| formula | symmetry | system | method | remark | smallest-magnitude principal value of the ⁶⁹Ga hyperfine tensor [MHz] | ⁶⁹Ga A-tensor eigenvalue of intermediate magnitude [MHz] | largest-magnitude principal value of the ⁶⁹Ga hyperfine tensor [MHz] |
|---|---|---|---|---|---|---|---|
| monoclinic Ga₂O₃ | - | F_O-Vac_Ga complex, charge +1, spin 3/2, on the Ga site with 4 O at a mean 1.84 Å and the O site with 3 Ga at a mean 1.91 Å, about Cs symmetry, nucleus: Ga with 6 O at 1.91 to 2.06 Å, 3.42 Å from the atom with the most spin, mean of 2 alike | HSE | the ground state is unsure; the isotropic part lacks core polarization | -29.8 | -31.2 | -31.4 |
| wurtzite GaN | P63mc | Fe on Ga's site, charge 0, spin 5/2, about C3v symmetry, nucleus: Ga with 4 N at 1.95 to 1.96 Å, 5.19 Å from the atom with the most spin | HSE | the isotropic part lacks core polarization | -0.43 | -0.83 | -0.83 |